Calculated properties

| crystal | space group | case | theory | remark | result |
|---|---|---|---|---|---|
| LaCoC | P21/c | (010) slab, 9.4 Å film | HSE12s+SOC | - | computed VBM–CBM gap 0.0 eV |
| Zr2Pt2AlBi | Fdd2 | Au substituting for Pt, 1 in 8 | MACE-MPA-0 (machine-learned potential) | - | substitution energy E_sub 1.5 eV |
| LiHfPtAl | F-43m | neutral Li vacancy, 32-atom cell | HSE06 | - | computed widest gap in the density of states around EF 1.646 eV; computed energy separation between the highest filled and lowest empty states 0.000 eV |
| IrZnGa | P-62m | - | HSE06 | - | computed VBM–CBM gap 0.0 eV |
| YScN2 | P2/m | neutral Y-on-Sc antisite (site 2 of 2), 24-atom cell, from the pure elements | HSE06 | doubtful: it includes the strain energy of another functional's geometry | E_form 0.7 eV |
| AgAl | P21/m | neutral O in an interstitial position, 32-atom cell, Ag-rich | r2SCAN+rVV10 | doubtful: it includes the strain energy of another functional's geometry | E_form -3.3 eV |
| InGa2AlAs4 | I-42m | neutral Al vacancy, 32-atom cell, from the pure elements | HSE06 | doubtful: it includes the strain energy of another functional's geometry | E_form 4.6 eV |
| Cd4ZnSTe4 | R3m | (11-20) surface, 6.6 Å film | PBEsol | - | EA 3.8 eV |
| Sr2Bi2O5 | P21/c | neutral Bi-on-Sr antisite, 36-atom cell, from the pure elements | r2SCAN+D3(BJ) | doubtful: it includes the strain energy of another functional's geometry | E_form 6.0 eV |
| Pb4SnS5 | I4/m | (110) slab, 13.1 Å film | HSE06 | - | valence band maximum below the vacuum level 4.7 eV |
| In6AlP6Sb | R3m | neutral P vacancy (site 3 of 6), 42-atom cell | PBEsol | doubtful: it relaxed to a cell whose proportions differ from the given one's by over 8% | total spin magnetic moment of the cell 0.106 μ_B; largest on-site spin moment 0.013 μ_B |
| Co5Pd | P-3m1 | - | HSE06 | doubtful: the run may have ended in a false, metastable or unconverged electronic or spin state | density of electronic states g(E) within roughly 0.2 eV on either side of the Fermi level 0.493 states/eV per atom; electron spin polarization in an energy window around EF -55.23 %; largest on-site spin moment 2.131 μ_B |
| Ta5Ni8 | R-3m | (10-11) slab, 8.1 Å film | MACE-MPA-0 (machine-learned potential) | - | E_surf 2.4 J/m^2 |
| InAl3As4 | P3m1 | (11-20) slab, 10.2 Å film | LDA | - | valence band maximum below the vacuum level 5.3 eV |
| Pd2CoNiSb8 | P-1 | - | GAM | - | E_form 0.0 eV/atom |
| Ti2RhSi2 | P4/mbm | (100) slab, 12.2 Å film | optB86b-vdW | - | density of electronic states g(E) within roughly 0.2 eV on either side of the Fermi level 0.603 states/eV per atom |
| Ba3Au2Ge4 | C2/m | - | GAM | - | density of electronic states g(E) within roughly 0.4 eV on either side of the Fermi level 0.541 states/eV per atom |
| Pt3Al | I4/mcm | Mo substituting for Al, 1 in 8 | r2SCAN | - | substitution energy E_sub 1.8 eV |
| TaNi2Te3 | P21/m | 2D form, 1 layer | MACE-MPA-0 (machine-learned potential) | doubtful: it includes the strain energy of another functional's geometry | E_form -0.4 eV/atom |
| LuSi2NbO8 | I-4 | neutral Lu vacancy, 60-atom cell, from the pure elements | WC | doubtful: it includes the strain energy of another functional's geometry | E_form 15.0 eV |
| TaNiGa | P-6m2 | (11-20) slab, 8.2 Å film | PET-OMat-S (machine-learned potential) | - | E_surf 2.0 J/m^2 |
| Mg2VI6 | P-31m | - | PET-OMat-S+D3(BJ) (machine-learned potential) | without LO-TO splitting | highest optical phonon frequency at Γ 250 cm-1 |
| BaCu2Sb2 | P4/nmm | neutral Sb vacancy (4-fold site), 30-atom cell, from the pure elements | r2SCAN+SOC | doubtful: it includes the strain energy of another functional's geometry | E_form 0.8 eV |
| Heusler TaCo2Al | - | Au substituting for Co, 1 in 16 | OFR2 | doubtful: it includes the strain energy of another functional's geometry | substitution energy E_sub 1.9 eV |
| InGa3As4 | Pm | neutral As-on-In antisite, 32-atom cell, from the pure elements | r2SCAN+rVV10 | - | E_form 2.0 eV |
| Rb2LiHgF6 | Fm-3m | - | r2SCAN-L | - | mean atomic volume 15 Å³ per atom |
| Mg2Rh2Zn | P4/mbm | neutral Zn vacancy, 40-atom cell, from the pure elements | SevenNet-l3i5 (machine-learned potential) | - | E_form 2.1 eV |
| Ta2Nb5Pd | I4/mmm | neutral Ta-on-Pd antisite, 32-atom cell | PBEsol | - | density of electronic states g(E) within roughly 0.4 eV on either side of the Fermi level 1.053 states/eV per atom |
| Sc2InC | R-3m | Sn substituting for In, 1 in 7 | MACE-MPA-0 (machine-learned potential) | - | substitution energy E_sub -0.5 eV |
| CaY2HfAs4 | P2/m | - | HSEsol | - | density of electronic states g(E) within roughly 0.4 eV on either side of the Fermi level 0.104 states/eV per atom |
| CdC2O4 | P21/c | Ge substituting for C, 1 in 8 | HISS | - | computed widest gap in the density of states around EF 5.324 eV; computed energy separation between the highest filled and lowest empty states 5.324 eV |
| Co3Zn2Ge2 | R-3m | (0001) slab, 12.9 Å film | TASK | - | work function φ 3.8 eV |